## orthorhombic SmCrB4 (Pbam, #55)
DFT-r2SCAN results
DOS(EF): 0.050 per eV per atom

## orthorhombic Ba2PtAu3 (Pmm2, #25)
DFT-r2SCAN results
DOS(EF): 0.33 per eV per atom

## tetragonal Ba5In3 (P4/ncc, #130)
DFT-r2SCAN results
DOS(EF): 0.85 per eV per atom

## orthorhombic CrRh6Ga5 (Cmmm, #65)
DFT-r2SCAN results
DOS(EF): 0.40 per eV per atom

## hexagonal ZrRhZn (P-62m, #189)
DFT-r2SCAN results
DOS(EF): 0.68 per eV per atom

## orthorhombic Ti5Pd6Cu (Immm, #71)
DFT-r2SCAN results
DOS(EF): 0.74 per eV per atom

## tetragonal Pd6ZnAs (P4/mmm, #123)
DFT-r2SCAN results
DOS(EF): 0.68 per eV per atom

## Ti4Pt5Zn (P4/mmm)
DFT-r2SCAN results
DOS(EF): 0.45 per eV per atom